Calculated properties

## gamma-Ca₂SiO₄ in Pnma
derived from HSE06, and from the study of self-trapping (r²SCAN, with the carrier's self-interaction removed), with any spin-orbit correction results
theoretical conduction band minimum relative to the small hole polaron level, with any spin-orbit correction to Eg: 3.78 eV